DFT results

Formula & Space group & Functional & Result \\
\hline
orthorhombic Sc$_4$SiS$_2$ & Cmc2$_1$, No. 36 & DFT (r2SCAN) & London penetration depth without defects in r2SCAN, with any correction for spin-orbit coupling 105 nm; coherence length without defects in r2SCAN, with any correction for spin-orbit coupling 1039 nm; product of λ and the phonons' mean square energy in r2SCAN, with any correction for spin-orbit coupling 226 meV²; logarithmic mean energy of the phonons that couple in r2SCAN, with any correction for spin-orbit coupling 19.6 meV; thermodynamic critical field at 0 K 2 mT \\
monoclinic Cu$_5$Ba$_7$ & C2/m, No. 12 & DFT (r2SCAN) & London penetration depth without defects in r2SCAN, with any correction for spin-orbit coupling 118 nm; coherence length without defects in r2SCAN, with any correction for spin-orbit coupling 605 nm; product of λ and the phonons' mean square energy 22.9 meV²; logarithmic mean energy of the phonons that couple in r2SCAN, with any correction for spin-orbit coupling 5.3 meV \\
tetragonal Ga$_3$SrGe & I4mm, No. 107 & DFT (r2SCAN) & London penetration depth without defects in r2SCAN, with any correction for spin-orbit coupling 46 nm; coherence length without defects in r2SCAN, with any correction for spin-orbit coupling 1349 nm; product of λ and the phonons' mean square energy in r2SCAN, with any correction for spin-orbit coupling 96 meV²; logarithmic mean energy of the phonons that couple in r2SCAN, with any correction for spin-orbit coupling 10.3 meV \\
orthorhombic Y$_3$AsSe$_2$ & Immm, No. 71 & DFT (r2SCAN) & London penetration depth without defects in r2SCAN, with any correction for spin-orbit coupling 46 nm; coherence length without defects in r2SCAN, with any correction for spin-orbit coupling 3853 nm; product of λ and the phonons' mean square energy in r2SCAN, with any correction for spin-orbit coupling 109 meV²; logarithmic mean energy of the phonons that couple 15.4 meV \\
tetragonal Sc$_5$SiS$_4$ & I4/m, No. 87 & DFT (r2SCAN) & London penetration depth without defects in r2SCAN, with any correction for spin-orbit coupling 48 nm; coherence length without defects in r2SCAN, with any correction for spin-orbit coupling 3587 nm; product of λ and the phonons' mean square energy 249 meV²; logarithmic mean energy of the phonons that couple in r2SCAN, with any correction for spin-orbit coupling 23.2 meV \\
rhombohedral Ti$_5$C$_4$N & R$\bar{3}$m, No. 166 & DFT (r2SCAN) & London penetration depth without defects in r2SCAN, with any correction for spin-orbit coupling 55 nm; coherence length without defects in r2SCAN, with any correction for spin-orbit coupling 896 nm; product of λ and the phonons' mean square energy in r2SCAN, with any correction for spin-orbit coupling 1168 meV²; logarithmic mean energy of the phonons that couple in r2SCAN, with any correction for spin-orbit coupling 46.0 meV \\
orthorhombic ordered Sr$_{0.5}$Ca$_{0.5}$Zn & Pmc2$_1$, No. 26 & DFT (r2SCAN) & London penetration depth without defects in r2SCAN, with any correction for spin-orbit coupling 63 nm; coherence length without defects in r2SCAN, with any correction for spin-orbit coupling 2089 nm; product of λ and the phonons' mean square energy in r2SCAN, with any correction for spin-orbit coupling 57 meV²; logarithmic mean energy of the phonons that couple in r2SCAN, with any correction for spin-orbit coupling 9.5 meV \\
Zr2BS & P63/mmc & DFT (r2SCAN) & London penetration depth without defects in r2SCAN, with any correction for spin-orbit coupling 57 nm; coherence length without defects in r2SCAN, with any correction for spin-orbit coupling 1629 nm; product of λ and the phonons' mean square energy in r2SCAN, with any correction for spin-orbit coupling 534 meV²; logarithmic mean energy of the phonons that couple 28.2 meV \\
tetragonal AlMg & P4/mmm, No. 123 & DFT (r2SCAN) & London penetration depth without defects in r2SCAN, with any correction for spin-orbit coupling 25 nm; coherence length without defects in r2SCAN, with any correction for spin-orbit coupling 2316 nm; product of λ and the phonons' mean square energy in r2SCAN, with any correction for spin-orbit coupling 257 meV²; logarithmic mean energy of the phonons that couple in r2SCAN, with any correction for spin-orbit coupling 22.0 meV \\
hexagonal Ti$_2$SiC & P6$_3$/mmc, No. 194 & DFT (r2SCAN) & London penetration depth without defects in r2SCAN, with any correction for spin-orbit coupling 49 nm; coherence length without defects in r2SCAN, with any correction for spin-orbit coupling 2135 nm; product of λ and the phonons' mean square energy in r2SCAN, with any correction for spin-orbit coupling 511 meV²; logarithmic mean energy of the phonons that couple in r2SCAN, with any correction for spin-orbit coupling 27.4 meV \\
monoclinic NbZr$_2$C$_2$ & C2/m, No. 12 & DFT (r2SCAN) & London penetration depth without defects in r2SCAN, with any correction for spin-orbit coupling 71 nm; coherence length without defects in r2SCAN, with any correction for spin-orbit coupling 554 nm; product of λ and the phonons' mean square energy in r2SCAN, with any correction for spin-orbit coupling 593 meV²; logarithmic mean energy of the phonons that couple in r2SCAN, with any correction for spin-orbit coupling 26.2 meV \\
orthorhombic Nb$_3$Sc$_2$Ge$_3$ & Amm2, No. 38 & DFT (r2SCAN) & London penetration depth without defects in r2SCAN, with any correction for spin-orbit coupling 116 nm; coherence length without defects in r2SCAN, with any correction for spin-orbit coupling 1428 nm; product of λ and the phonons' mean square energy in r2SCAN, with any correction for spin-orbit coupling 180 meV²; logarithmic mean energy of the phonons that couple 19.2 meV \\